First-principles data

DFT (r2SCAN) gives monoclinic Ir(SH)S (space group No. 11) a r2SCAN gap without SOC of 1.47 eV.
DFT (r2SCAN) predicts that orthorhombic AuAlTe₂ (space group No. 72) has a r2SCAN gap without SOC of 1.11 eV.
DFT (r2SCAN) predicts that triclinic C₈H₅NO₂ (space group No. 2) has a r2SCAN gap without SOC of 2.45 eV.
DFT (r2SCAN) gives Ca4O3(OH)2 (space group P-3m1) a r2SCAN gap without SOC of 4.65 eV.
DFT (r2SCAN) gives tetragonal NaLaRhH₅ (space group No. 129) a r2SCAN gap without SOC of 0.37 eV.
DFT (r2SCAN) gives monoclinic C₉H₆IN (space group No. 14) a r2SCAN gap without SOC of 2.53 eV.
DFT (r2SCAN) predicts that (NH3OH)Cl (space group P21/c) has a r2SCAN gap without SOC of 6.15 eV.
DFT (r2SCAN) gives orthorhombic Rb(H₂SeO₃)(HSeO₃) (space group No. 19) a r2SCAN gap without SOC of 4.62 eV. Experimentally, it has an optical gap of 4.84 eV (single crystal, 293 K, optical absorption edge).
DFT (r2SCAN) gives TaOAt2 (space group C2/m) a r2SCAN gap without SOC of 0.93 eV.
DFT (r2SCAN) predicts that YBS3O12 (space group C2/c) has a r2SCAN gap without SOC of 6.27 eV.
DFT (r2SCAN) predicts that ZnHfN2 (space group P3m1) has a r2SCAN gap without SOC of 2.64 eV.
DFT (r2SCAN) predicts that orthorhombic SrSnSe₂ (space group No. 26) has a r2SCAN gap without SOC of 0.54 eV.
DFT (r2SCAN) predicts that tetragonal AgIn₃P₂Te₂ (space group No. 115) has a r2SCAN gap without SOC of 0.35 eV.
DFT (r2SCAN) predicts that monoclinic AgCuGa₂Te₂Se₂ (space group No. 5) has a r2SCAN gap without SOC of 0.63 eV.
DFT (r2SCAN) predicts that Zn3PCl3 (space group Pm) has a r2SCAN gap without SOC of 2.13 eV.
DFT (r2SCAN) gives Ca2AlTiSi2O9F (space group P1) a r2SCAN gap without SOC of 3.87 eV.
DFT (r2SCAN) predicts that triclinic C₁₅H₁₀O₂ (space group No. 2) has a r2SCAN gap without SOC of 2.73 eV.
DFT (r2SCAN) predicts that Cs2Ag2TiTe4 (space group C222) has a r2SCAN gap without SOC of 1.18 eV.
DFT (r2SCAN) predicts that tetragonal Cs₂K₂SI₂ (space group No. 139) has a r2SCAN gap without SOC of 2.02 eV.
DFT (r2SCAN) gives monoclinic Rb₃LaY₂S₆ (space group No. 12) a r2SCAN gap without SOC of 2.79 eV.
DFT (r2SCAN) predicts that monoclinic C₁₄H₁₆N₂O₂ (space group No. 4) has a r2SCAN gap without SOC of 3.43 eV.
DFT (r2SCAN) predicts that monoclinic C₉H₈O₂S (space group No. 4) has a r2SCAN gap without SOC of 3.55 eV.
DFT (r2SCAN) gives CaScH5 (space group C2/c) a r2SCAN gap without SOC of 1.46 eV.
DFT (r2SCAN) gives rhombohedral BaAl₂H₈ (barium tetrahydroaluminate) (space group No. 166) a r2SCAN gap without SOC of 4.27 eV.
DFT (r2SCAN) gives Ba3(UO2)2(As2O7)(AsO4)2 (space group C2/c) a r2SCAN gap without SOC of 2.75 eV.
DFT (r2SCAN) gives tetragonal KNa(OH)₂ (space group No. 140) a r2SCAN gap without SOC of 4.36 eV.
DFT (r2SCAN) predicts that orthorhombic Y₂(CN₂)NI (space group No. 65) has a r2SCAN gap without SOC of 2.06 eV.
DFT (r2SCAN) predicts that orthorhombic Rb₂AuBi (space group No. 63) has a r2SCAN gap without SOC of 1.30 eV.
DFT (r2SCAN) gives Tl2Pd2O7 (space group Fd-3m) a r2SCAN gap without SOC of 1.54 eV.
DFT (r2SCAN) gives RbBiSeS (space group R3m) a r2SCAN gap without SOC of 1.61 eV.
DFT (r2SCAN) gives K2ZrF6 (space group Cmcm) a r2SCAN gap without SOC of 6.65 eV.
DFT (r2SCAN) gives monoclinic RbK₂TlCl₄ (space group No. 10) a r2SCAN gap without SOC of 4.57 eV.